Calculated properties

hexagonal Ir1 Li2 Si3 (space group P63/mmc, No. 194) by r2SCAN meta-GGA -> superconducting transition temperature for μ* = 0.10 3.7 K, superconducting transition temperature for μ* = 0.16 1.2 K
Sc3PtAl3Ge2 (space group P-62m) by PBEsol + spin-orbit coupling -> superconducting transition temperature for μ* = 0.10 2.2 K, superconducting transition temperature for μ* = 0.16 0.58 K